First-principles data

HSE06 run on model 3 of the SiO2/Si(001) interface, Si dangling bond (backed by three Si, a model of the Pb1 centre) near the interface, 1.0 Å into the Si from interface 1, total charge -1, reaction: Si-H → bare Si + H in a nearby bond (remark: one path at one site in one model; the bonds that change differ from those named; this method missed its lab check) finished: energy of the transition state relative to the neutral passivated site alone and an electron at the conduction edge of Si = 2.46 eV, energy of the final state relative to the neutral passivated site alone and an electron at the conduction edge of Si = 2.24 eV